Calculated properties

r2SCAN-D4//ωB97X-D3(BJ) predicts that gaseous Ge(O)H (name: hydridooxogermanium) (remark: not checked against measurements) has a vertical IP of 9.89 eV, an ionization energy (adiabatic, cation rearranged) of 5.92 eV, a vertical first electron affinity of 1.83 eV, an EA (adiabatic) of 2.02 eV and an anion VDE of 2.06 eV. ωB97M-V//ωB97X-D3(BJ) predicts that gaseous Pt(OAc) (name: (acetato)platinum) (remark: not checked against measurements; spin-contaminated) has a vertical IP of 8.55 eV. ωB97M-V//ωB97X-D3(BJ) predicts that gaseous Nb(NtBu)Cl (name: (tert-butylimido)chloroniobium) (remark: not checked against measurements) has a vertical IP of 7.00 eV and an adiabatic ionization energy of 6.82 eV. B2GP-PLYP-D3(BJ)//ωB97X-D3(BJ) predicts that gaseous MoEt (name: ethylmolybdenum) (remark: not checked against measurements) has a vertical IP of 7.08 eV and an ionization energy (adiabatic, cation rearranged) of 6.59 eV. r2SCAN-D4//ωB97X-D3(BJ) gives gaseous CCl2 (name: dichloromethylene) (remark: this method's mean absolute error is over its lab check's limit) a vertical IP of 9.74 eV and an EA (adiabatic) of 1.78 eV. PBE0-D3(BJ)//ωB97X-D3(BJ) gives gaseous WCp(CO)(NO) (name: carbonyl(cyclopentadienyl)(nitrosyl)tungsten) (remark: not checked against measurements; the double hybrid and the other functionals disagree; a ground state's spin is unsure) a vertical IP of 7.18 eV and an adiabatic ionization energy of 7.05 eV. B2GP-PLYP-D3(BJ)//ωB97X-D3(BJ) gives gaseous ZrF4 (name: zirconium tetrafluoride) a vertical IP of 15.05 eV. ωB97M-V//ωB97X-D3(BJ) gives gaseous Sc(SH) (name: (sulfanyl)scandium) (remark: not checked against measurements; a ground state's spin is unsure; spin-contaminated) a vertical IP of 6.32 eV, an adiabatic ionization energy of 6.33 eV, a vertical first electron affinity of 0.90 eV and an EA (adiabatic) of 1.01 eV. r2SCAN-D4//ωB97X-D3(BJ) gives gaseous Zn(OH)(Me-amd) (name: (N,N'-dimethylacetamidinato)(hydroxo)zinc) (remark: not checked against measurements) a vertical IP of 7.63 eV and an adiabatic ionization energy of 7.43 eV. r2SCAN-D4//ωB97X-D3(BJ) predicts that gaseous YBr2 (name: yttrium dibromide) (remark: not checked against measurements) has a vertical IP of 6.58 eV, an adiabatic ionization energy of 6.47 eV, a vertical first electron affinity of 1.20 eV, an EA (adiabatic) of 1.29 eV and an anion VDE of 1.44 eV. B2GP-PLYP-D3(BJ)//ωB97X-D3(BJ) predicts that gaseous HfEtCl (name: chloro(ethyl)hafnium) (remark: not checked against measurements; the spin-orbit correction may lower a closed shell slightly too much) has a vertical IP of 7.11 eV, an ionization energy (adiabatic, cation rearranged) of 6.58 eV, a vertical first electron affinity of 0.64 eV and an EA (adiabatic) of 0.76 eV. ωB97M-V//ωB97X-D3(BJ) gives gaseous Se(SMe)2 (name: bis(methanethiolato)selenium) (remark: not checked against measurements) a vertical IP of 8.61 eV, an adiabatic ionization energy of 8.05 eV, an EA (adiabatic) of 0.71 eV and an anion VDE of 2.06 eV. ωB97M-V//ωB97X-D3(BJ) predicts that gaseous Zn(GeH3)Cl (name: chloro(germyl)zinc) (remark: not checked against measurements) has a vertical IP of 10.40 eV, an adiabatic ionization energy of 9.74 eV, an EA (adiabatic) of 0.69 eV and an anion VDE of 1.69 eV. CCSD(T)//ωB97X-D3(BJ) predicts that gaseous SiHEt (name: ethylhydridosilicon) (remark: not checked against measurements) has a vertical IP of 8.55 eV, an adiabatic ionization energy of 8.11 eV and an anion VDE of 0.83 eV. B2GP-PLYP-D3(BJ)//ωB97X-D3(BJ) predicts that gaseous Cu(dmap)2 (name: bis(1-dimethylamino-2-propoxo)copper) (remark: not checked against measurements) has a vertical IP of 6.32 eV, an adiabatic ionization energy of 6.02 eV and an adiabatic electron affinity including structural rearrangement of the anion of 1.43 eV. ωB97M-V//ωB97X-D3(BJ) gives gaseous LaF (name: lanthanum monofluoride) (remark: spin-contaminated; not a one-electron transition, so may not be a spectrum's first strong band) a vertical IP of 5.56 eV.